Simulation summary

Crystal & Space group & Theory & Result \\
\hline
Hg$_{2}$MnF$_{8}$ & C2/m & r2SCAN with spin–orbit coupling & Mn orbital moment for magnetization along [0.12 0 1] -0.023 Bohr magnetons \\
NiIr3 & R-3m & r2SCAN with spin–orbit coupling & orbital magnetic moment of nickel with spins along the a axis 0.024 Bohr magnetons \\
LaFeRuP$_{2}$ & I-4m2 & r2SCAN with spin–orbit coupling & orbital magnetic moment of iron with spins along the b axis 0.038 Bohr magnetons; Fe orbital moment for magnetization along [1 0 0.07] 0.038 Bohr magnetons \\
VCrRh & P4/nmm & r2SCAN with spin–orbit coupling & orbital moment per Cr atom (M ∥ c) -0.008 Bohr magnetons; orbital moment per Rh atom (M ∥ c) -0.009 Bohr magnetons; orbital magnetic moment of vanadium with spins along the a axis 0.007 Bohr magnetons; orbital magnetic moment of chromium with spins along the a axis -0.006 Bohr magnetons \\
HfTaFe$_{2}$ & P4/mmm & r2SCAN with spin–orbit coupling & orbital magnetic moment of iron with spins along the b axis 0.025 Bohr magnetons; orbital moment per Fe atom (M ∥ c) 0.019 Bohr magnetons \\
CoNi$_{4}$Rh$_{4}$ & I4/mmm & r2SCAN with spin–orbit coupling & orbital moment per Rh atom (M ∥ c) 0.057 Bohr magnetons; orbital magnetic moment of rhodium with spins along the a axis 0.053 Bohr magnetons \\
MnPd$_{4}$Al$_{5}$ & P4/mmm & r2SCAN with spin–orbit coupling & orbital moment per Mn atom (M ∥ c) 0.021 Bohr magnetons; orbital magnetic moment of manganese with spins along the a axis 0.010 Bohr magnetons \\
HfCo$_{2}$Au & P4/mmm & r2SCAN with spin–orbit coupling & orbital moment per Hf atom (M ∥ c) -0.031 Bohr magnetons; orbital moment per Co atom (M ∥ c) 0.035 Bohr magnetons; orbital moment per Au atom (M ∥ c) -0.007 Bohr magnetons; Hf orbital moment for magnetization along [110] -0.018 Bohr magnetons; Co orbital moment for magnetization along [110] 0.031 Bohr magnetons; Au orbital moment for magnetization along [110] -0.011 Bohr magnetons \\
Fe$_{14}$IrGe & Cmmm & r2SCAN with spin–orbit coupling & orbital moment per Ir atom (M ∥ c) 0.091 Bohr magnetons; orbital magnetic moment of iridium with spins along the a axis 0.073 Bohr magnetons \\
vanadium monotelluride & P4/nmm & r2SCAN with spin–orbit coupling & V orbital moment for magnetization along [1 −1 0] 0.013 Bohr magnetons \\
TaMnAl & Imma & r2SCAN with spin–orbit coupling & orbital magnetic moment of manganese with spins along the b axis -0.010 Bohr magnetons; orbital moment per Mn atom (M ∥ c) -0.006 Bohr magnetons \\
WFe$_{3}$Ir$_{4}$ & C2/m & r2SCAN with spin–orbit coupling & W orbital moment for magnetization along [0.29 0 1] -0.025 Bohr magnetons; W orbital moment for magnetization along [1 0 0.20] 0.000 Bohr magnetons \\